DFT results

Task: estimate the DFT-r2SCAN result for the (10-10) surface of CaHgPb (space group P63/mmc) (ending in half a plane of Ca over HgPb).
Answer: surface energy 0.5 J/m2